| Compound | Symmetry | System | Theory | Remark | Result |
|---|---|---|---|---|---|
| MgGeP2 | I-42d | +1% biaxial strain in the (001) plane | r2SCAN meta-GGA | - | hole mass (harmonic mean over directions) 0.301 m_e; median energy of the optical transitions 4.671 eV; energy relative to the unstrained cell 1.119 meV/atom; mean in-plane stress, positive in tension 0.829 GPa |
| C4O2Te4 | P2_1/c, No. 14 | - | r2SCAN+D3(BJ) | - | hole mass (harmonic mean over directions) 1.280 m_e |
| CCl2F3I | Cmce | -2.4% uniaxial strain along [001] | r2SCAN+D3(BJ)-ATM | - | hole mass (harmonic mean over directions) 1.441 m_e; energy relative to the unstrained cell 0.289 meV/atom; uniaxial stress, positive in tension -0.148 GPa |
| BeAs2 | C2/c, No. 15 | -1.6% equibiaxial strain in (001) | GGA-PBEsol | doubtful: the gap is so narrow that the bands may be inverted | hole mass (harmonic mean over directions) 0.170 m_e |
| Ga2Se2Te | I4_1md, No. 109 | -1.5% equibiaxial strain in (001) | r2SCAN meta-GGA | - | hole mass (harmonic mean over directions) 0.449 m_e; energy relative to the unstrained cell 3.043 meV/atom; mean in-plane stress, positive in tension -1.053 GPa |
| Li6PO5I | F-43m | +3% biaxial strain in the (001) plane | DFT-LDA | - | hole mass (harmonic mean over directions) 2.739 m_e |
| SnS | - | sheet | GGA-PBEsol | - | hole mass (harmonic mean over directions) 0.157 m_e |
| Rb2GeClBr5 | I4mm | +2.4% biaxial strain in the (001) plane | MGGAC | doubtful | hole mass (harmonic mean over directions) 1.521 m_e |
| Li2BeSnSe4 | I-4 | - | r2SCAN meta-GGA | - | hole mass (harmonic mean over directions) 0.540 m_e |
| Al4CdSb4O | R3m, No. 160 | - | r2SCAN meta-GGA | doubtful: the gap is so narrow that the bands may be inverted | hole mass (harmonic mean over directions) 0.194 m_e |
| C6H4ClNO | P2_1, No. 4 | -1% equibiaxial strain in (100) | rVV10 | doubtful | hole mass (harmonic mean over directions) 2.128 m_e |
| SnAlTe3 | P-31m, No. 162 | - | rev-vdW-DF2 | - | hole mass (harmonic mean over directions) 0.475 m_e |
| BiSr2SbO6 | R-3, No. 148 | at 4 GPa | r2SCAN meta-GGA | - | hole mass (harmonic mean over directions) 1.034 m_e |
| BiLaRb2Te4 | P2/m, No. 10 | at 1 GPa | GGA-PBEsol | - | hole mass (harmonic mean over directions) 0.517 m_e; shear modulus (Hill average) 15.57 GPa; Young's modulus (Hill average) 40.14 GPa; Poisson's ratio (Hill average) 0.289; longitudinal speed of sound in a polycrystal 3.036 km/s |
| AsN9 | R-3, No. 148 | in the unit cell of SbN9 | r2SCAN+rVV10 | - | hole mass (harmonic mean over directions) 2.404 m_e |
| RbBe4As3 | P4/mmm | - | r2SCAN+SOC | - | hole mass (harmonic mean over directions) 0.265 m_e |
| Ag2ZnSiO4 | I-4 | - | GGA-PBEsol | doubtful: the gap is so narrow that the bands may be inverted | hole mass (harmonic mean over directions) 2.079 m_e |
| Cu2SrO2 | I4_1/amd, No. 141 | +1.5% equibiaxial strain in (100) | r2SCAN meta-GGA | - | hole mass (harmonic mean over directions) 0.808 m_e; energy relative to the unstrained cell 3.305 meV/atom; mean in-plane stress, positive in tension 2.485 GPa |
| LuCsCl2Br2 | R3m, No. 160 | at 1.5 GPa | r2SCAN+rVV10 | - | hole mass (harmonic mean over directions) 1.651 m_e |
| IrLiSi2O6 | R3, No. 146 | - | vdW-DF3-opt1 | doubtful | hole mass (harmonic mean over directions) 3.899 m_e |
| C4Te6 | P2_1/c, No. 14 | - | rVV10 | - | hole mass (harmonic mean over directions) 0.705 m_e |
| half-Heusler PtTiGe | - | +3.6% shear deformation between [001] and [110] | SCAN+rVV10 | - | hole mass (harmonic mean over directions) 0.597 m_e; energy relative to the unstrained cell 5.905 meV/atom; shear stress 3.357 GPa |
| PbSrPBr | R3m | - | mBEEF | - | hole mass (harmonic mean over directions) 0.966 m_e |
| MgGeO3 | P21/m | at 2 GPa | rev-vdW-DF2 | doubtful | hole mass (harmonic mean over directions) 4.159 m_e |
| MoW2Se6 | P-6m2, No. 187 | at 0.5 GPa | optB88-vdW | - | hole mass (harmonic mean over directions) 0.917 m_e |
| Pb4Se3Te | - | sheet | GGA-PBEsol | doubtful | hole mass (harmonic mean over directions) 0.111 m_e |
| Pb2SnTeO4Br2 | Amm2, No. 38 | (100) in-plane biaxial strain of +2.4%, no out-of-plane cell relaxation | r2SCAN meta-GGA | - | hole mass (harmonic mean over directions) 1.422 m_e; energy relative to the unstrained cell 7.218 meV/atom; mean in-plane stress, positive in tension 2.204 GPa |
| AlNaSiS4 | I-4, No. 82 | in the unit cell of AgAlSiS4 | PBEsol+D3(BJ) | doubtful | hole mass (harmonic mean over directions) 1.801 m_e |
| Li5PSe | P4/mmm, No. 123 | - | HSE12 | doubtful | hole mass (harmonic mean over directions) 0.437 m_e |
| Pb7Se6Te | R3m, No. 160 | - | GGA-PBEsol | - | hole mass (harmonic mean over directions) 0.563 m_e |
| NaLiTiTeO6 | R3 | - | GGA-PBEsol | - | hole mass (harmonic mean over directions) 3.667 m_e; median energy of the optical transitions 7.247 eV |
| As2SSe2 | R-3m, No. 166 | uniaxial strain ∥ [11-20]: +1.2% | r2SCAN+D3(BJ) | doubtful | hole mass (harmonic mean over directions) 0.421 m_e |